First-principles data

rev-vdW-DF2 predicts that Ir in place of one Pt atom 2.3 Å below the Pt(111) surface has a height of Ir relative to the top atomic plane of the clean surface of -2.30 Å, an off-site displacement of Ir of 0.01 Å, a r(Ir–nearest Pt) of 2.77 Å, an Ir Bader charge of 0.20 e and a maximum host-atom displacement of 0.03 Å.